Calculated properties

According to HISS, a C dangling bond (backed by three Si, a C adatom over a second-layer C) with added F near the interface of SiO2 on the polar faces of 4H-SiC (a-SiO2, 0.4 Å from interface 1 with the Si-terminated (0001) face of 4H-SiC) (remark: one site in one model; the site was built around H, so may be tight; a lower structure may be missing; not checked against measurements) has a passivation reaction energy (negative if exothermic) exchanging atoms with F2 molecules (Fermi level at mid-gap of 4H-SiC) of -3.10 eV and a passivation reaction energy (negative if exothermic) from HF, releasing 1/2 H2 (Fermi level at mid-gap of 4H-SiC) of -0.06 eV. At the HISS level, an O vacancy with added F near the interface of amorphous HfO2 on amorphous In3GaZn2O8 (2.0 Å into the amorphous HfO2 from interface 1) (remark: one site in one model; a lower structure may be missing; not checked against measurements) shows a passivation reaction energy (negative if exothermic) exchanging atoms with F2 molecules (Fermi level at mid-gap of amorphous In3GaZn2O8) of -2.69 eV and a passivation reaction energy (negative if exothermic) from HF, releasing 1/2 H2 (Fermi level at mid-gap of amorphous In3GaZn2O8) of 0.35 eV. At the r²SCAN level, near-interfacial V_O defect containing 2 added F atoms, a-SiO2 on a-InGaZnO4 (2.2 Å from interface 1 on the amorphous InGaZnO4 side) (remark: one site in one model; a lower structure may be missing; not checked against measurements) shows a passivation reaction energy (negative if exothermic) exchanging atoms with F2 molecules (Fermi level at mid-gap of amorphous InGaZnO4) of -6.38 eV and a passivation reaction energy (negative if exothermic) from 2 HF, releasing H2 (Fermi level at mid-gap of amorphous InGaZnO4) of -0.75 eV. According to r²SCAN, a Si dangling bond (backed by three Si, a centre of the Pb family) with added F near the interface of Si(001) surface covered with Si4O5N2 (at a depth of 0.9 Å in the Si from interface 1) (remark: one site in one model; the site was built around H, so may be tight; a lower structure may be missing; not checked against measurements) has a passivation reaction energy (negative if exothermic) exchanging atoms with F2 molecules (Fermi level at mid-gap of Si) of -4.43 eV and a passivation reaction energy (negative if exothermic) from HF, releasing 1/2 H2 (Fermi level at mid-gap of Si) of -1.61 eV. At the HSE level, a Ga dangling bond (backed by two As and one O) with added F near the interface of Al2O3 on cation-terminated In0.5Ga0.5As(001) (0.4 Å into the In0.5Ga0.5As from interface 1, the upper cation-terminated (001) face of In0.5Ga0.5As against Al2O3) (remark: one site in one model; the site was built around H, so may be tight; a lower structure may be missing; not checked against measurements) shows a passivation reaction energy (negative if exothermic) exchanging atoms with F2 molecules (Fermi level at mid-gap of In0.5Ga0.5As) of -3.87 eV and a passivation reaction energy (negative if exothermic) from HF, releasing 1/2 H2 (Fermi level at mid-gap of In0.5Ga0.5As) of -0.97 eV. According to HISS, near-interfacial V_O defect containing 2 added F atoms, a-Al2O3 on a-InGaZnO4 (0.2 Å from interface 1 on the amorphous InGaZnO4 side) (remark: one site in one model; a lower structure may be missing; not checked against measurements) has a passivation reaction energy (negative if exothermic) exchanging atoms with F2 molecules (Fermi level at mid-gap of amorphous InGaZnO4) of -5.05 eV and a passivation reaction energy (negative if exothermic) from 2 HF, releasing H2 (Fermi level at mid-gap of amorphous InGaZnO4) of 1.03 eV. According to HISS, near-interfacial V_O defect containing 2 added F atoms, a-HfO2 on a-InGa3Zn2O8 (5.8 Å from interface 1 on the amorphous HfO2 side) (remark: one site in one model; a lower structure may be missing; not checked against measurements) has a passivation reaction energy (negative if exothermic) exchanging atoms with F2 molecules (Fermi level at mid-gap of amorphous InGa3Zn2O8) of -4.98 eV and a passivation reaction energy (negative if exothermic) from 2 HF, releasing H2 (Fermi level at mid-gap of amorphous InGa3Zn2O8) of 1.11 eV. According to HSE, near-interfacial V_O defect containing 2 added F atoms, a-Al2O3 on a-In3GaZn2O8 (6.7 Å from interface 2 on the amorphous In3GaZn2O8 side) (remark: one site in one model; the defect moves or rebonds away from this site; a lower structure may be missing; not checked against measurements) has a passivation reaction energy (negative if exothermic) exchanging atoms with F2 molecules (Fermi level at mid-gap of amorphous In3GaZn2O8) of -3.47 eV and a passivation reaction energy (negative if exothermic) from 2 HF, releasing H2 (Fermi level at mid-gap of amorphous In3GaZn2O8) of 2.34 eV. At the HISS level, an O vacancy with added F near the interface of amorphous HfO2 on monolayer MoS2 (1.1 Å from interface 1 on the amorphous HfO2 side) (remark: one site in one model; the defect moves or rebonds away from this site; a lower structure may be missing; not checked against measurements) shows a passivation reaction energy (negative if exothermic) exchanging atoms with F2 molecules (Fermi level at mid-gap of monolayer MoS2) of -3.50 eV and a passivation reaction energy (negative if exothermic) from HF, releasing 1/2 H2 (Fermi level at mid-gap of monolayer MoS2) of -0.46 eV. At the HISS level, Ge_db + F (site back-bonded to three Ge) near the interface of an Al2O3 film on a Ge(001) substrate (interface 1 (Al2O3 on the upper Ge(001) face), 0.3 Å into the Ge) (remark: one site in one model; includes a wider rearrangement of the stack; the site was built around H, so may be tight; a lower structure may be missing; the passivant also bonds to other atoms; not checked against measurements) shows a passivation reaction energy (negative if exothermic) exchanging atoms with F2 molecules (Fermi level at mid-gap of Ge) of -3.18 eV and a passivation reaction energy (negative if exothermic) from HF, releasing 1/2 H2 (Fermi level at mid-gap of Ge) of -0.14 eV. According to r²SCAN, near-interfacial V_O defect containing 2 added F atoms, a-Al2O3 on a-InGaZn4O7 (2.2 Å from interface 1 on the amorphous InGaZn4O7 side) (remark: one site in one model; a lower structure may be missing; not checked against measurements) has a passivation reaction energy (negative if exothermic) exchanging atoms with F2 molecules (Fermi level at mid-gap of amorphous InGaZn4O7) of -7.14 eV and a passivation reaction energy (negative if exothermic) from 2 HF, releasing H2 (Fermi level at mid-gap of amorphous InGaZn4O7) of -1.51 eV. At the r²SCAN level, a Si dangling bond (backed by three Si, a centre of the Pb family) with added F near the interface of SiO2 on Si(110) (0.8 Å into the Si from interface 2) (remark: one site in one model; the site was built around H, so may be tight; a lower structure may be missing; not checked against measurements) shows a passivation reaction energy (negative if exothermic) exchanging atoms with F2 molecules (Fermi level at mid-gap of Si) of -4.66 eV and a passivation reaction energy (negative if exothermic) from HF, releasing 1/2 H2 (Fermi level at mid-gap of Si) of -1.84 eV. According to r²SCAN, a dangling bond on twofold Si-coordinated N with F added near the Si3N4/Si(001) interface (0.6 Å from interface 2 on the amorphous Si3N4 side) (remark: one site in one model; the site was built around H, so may be tight; a lower structure may be missing; not checked against measurements) has a passivation reaction energy (negative if exothermic) exchanging atoms with F2 molecules (Fermi level at mid-gap of Si) of 0.52 eV and a passivation reaction energy (negative if exothermic) from HF, releasing 1/2 H2 (Fermi level at mid-gap of Si) of 3.33 eV. At the HISS level, oxygen vacancy with incorporated fluorine near the interface between amorphous Al2O3 and the amorphous SiO2 beneath it (0.6 Å from interface 1 on the amorphous Al2O3 side) (remark: one site in one model; a lower structure may be missing; includes a wider rearrangement of the stack; an unsure charge correction; not checked against measurements) shows a passivation reaction energy (negative if exothermic) exchanging atoms with F2 molecules (Fermi level at mid-gap of amorphous Al2O3) of -6.36 eV and a passivation reaction energy (negative if exothermic) from HF, releasing 1/2 H2 (Fermi level at mid-gap of amorphous Al2O3) of -3.32 eV. At the r²SCAN level, an N dangling bond (backed by three Ga) with added F near the interface of Al2O3 on GaN(0001) (1.3 Å from the Al2O3/N-face GaN(000-1) interface (interface 2), on the GaN side) (remark: one site in one model; the site was built around H, so may be tight; a lower structure may be missing; the passivant doesn't stay bonded at the defect; the defect moves or rebonds away from this site; not checked against measurements) shows a passivation reaction energy (negative if exothermic) exchanging atoms with F2 molecules (Fermi level at mid-gap of GaN) of -1.81 eV and a passivation reaction energy (negative if exothermic) from HF, releasing 1/2 H2 (Fermi level at mid-gap of GaN) of 1.01 eV. According to HISS, an O vacancy with added 2 F near the interface of orthorhombic Hf0.5Zr0.5O2(100) on amorphous SiO2 (0.7 Å into the orthorhombic Hf0.5Zr0.5O2 from interface 1) (remark: one site in one model; not checked against measurements) has a passivation reaction energy (negative if exothermic) exchanging atoms with F2 molecules (Fermi level at mid-gap of orthorhombic Hf0.5Zr0.5O2) of -6.34 eV and a passivation reaction energy (negative if exothermic) from 2 HF, releasing H2 (Fermi level at mid-gap of orthorhombic Hf0.5Zr0.5O2) of -0.26 eV.